## ThNF [R-3m], (10-10) surface, 5.7 Å film
r2SCAN results
⟨d$_{NN}$⟩: 2.266 Å
slab thickness d between the centres of the outermost atoms: 6.893 Å
minimum nearest-neighbour distance: 2.048 Å

## Mn$_3$N$_2$, (101)-oriented film, about 11 Å thick, with iron in place of the outermost manganese
PBEsol results
remark: doubtful
⟨d$_{NN}$⟩: 1.854 Å
thickness between the outermost atoms: 9.139 Å
shortest interatomic distance between a substituted site and the remainder of the film: 1.749 Å